DFT (r2SCAN) run on SnPd, (110) film, about 10 Å thick, with germanium in place of the outermost tin finished: theoretical energy band gap = 0.0 eV
DFT (r2SCAN) run on orthorhombic GaSrP (Pnma, orthorhombic) finished: theoretical energy band gap = 0.0 eV